First-principles data

Within r2SCAN + harmonic transition-state theory, an O vacancy near the interface of Al2O3 on GaN(0001) (1.7 Å into the amorphous Al2O3 from interface 2, the N face, (000-1), of GaN against Al2O3, total charge +1, reaction: H in the O vacancy → the vacancy + H on a nearby anion) (remark: one path at one site in one model; only H's modes are counted, with one too many at the saddle; no tunnelling; not checked against measurements) is found to have a k_f,H/k_f,D at 125 °C of 0.4, a k_f,H/k_f,D at 400 °C of 0.6, a ratio of reverse rate constants for H and D, k_r(H)/k_r(D), at 125 °C of 1.2 and a ratio of reverse rate constants for H and D, k_r(H)/k_r(D), at 400 °C of 1.1.
a regular Ga-O bond near the interface of an amorphous SiO₂ film on β-Ga₂O₃(-201) (0.0 Å into the β-Ga2O3 from interface 1, total charge 0, reaction: Ga-O + NH3 → Ga-NH2 + H-O) was studied in r2SCAN + harmonic transition-state theory (remark: one path at one site in one model; only H's modes are counted, with one too many at the saddle; no tunnelling; not checked against measurements), where its k_f,H/k_f,D at 125 °C equals 1.1, its k_f,H/k_f,D at 400 °C equals 1.0, its ratio of reverse rate constants for H and D, k_r(H)/k_r(D), at 125 °C equals 1.0 and its ratio of reverse rate constants for H and D, k_r(H)/k_r(D), at 400 °C equals 1.0.